Calculations on SiC (polytype 3C, space group F-43m, dopant Mn, Si-site dopant occupancy 3.12%, concentration 1.5×10²¹ cm⁻³) (regularly spaced neutral dopants, constrained to the pristine r2SCAN cell, no SO coupling) with TASK on r2SCAN geometries (remark: not checked against measurements) yield a computed average energy above Ev of the dopant-induced gap band in the majority-spin channel of 1.43 eV, a computed lower edge of the spin-up (majority) impurity band in the bandgap relative to EV of 1.20 eV, a computed top of the majority-spin in-gap impurity band relative to the VBM of 1.59 eV, a degree of filling of the spin-majority impurity band in the forbidden gap of 33 %, a proportion of the impurity-induced majority-spin gap states residing on manganese of 43 % and a percentage of the dopant-induced majority-spin band in the gap residing on the atoms next to manganese of 28 %.

Calculations on 2H-MoTe2 (P63/mmc) with Re on 3.12% of the Mo sites (4.1×10²⁰ cm⁻³) (bulk layered crystal, periodic array of neutral dopants, at the undoped r2SCAN+rVV10 lattice, site symmetry mm2, no spin-orbit coupling) with TASK on r2SCAN+rVV10 geometries (remark: not checked against measurements; another form is close in energy, and other methods may prefer it) yield a computed average energy above Ev of the dopant-induced gap band in the majority-spin channel of 0.59 eV, a computed lower edge of the spin-up (majority) impurity band in the bandgap relative to EV of 0.54 eV, a computed top of the majority-spin in-gap impurity band relative to the VBM of 0.65 eV, a degree of filling of the spin-majority impurity band in the forbidden gap of 100 %, a proportion of the impurity-induced majority-spin gap states residing on rhenium of 26 % and a percentage of the dopant-induced majority-spin band in the gap residing on the atoms next to rhenium of 10 %.